formula; symmetry; functional; E_form [eV/atom]
Pd5AuZn6; Cmmm; DFT (r2SCAN); -0.53
Mg6TiO8; Fm-3m; DFT (r2SCAN); -3.03
C21H16O; P-1; r²SCAN+rVV10; -0.03
La2CuIrO6; C2/m; DFT (r2SCAN); -2.28
PdPtB; Fdd2; DFT (r2SCAN); -0.29
Cr2Ir; Fd-3m; DFT (r2SCAN); 0.05
Na4Al3Si9O24Cl; P1; DFT (r2SCAN); -2.96
La5RhSn2; Pbam; DFT (r2SCAN); -0.81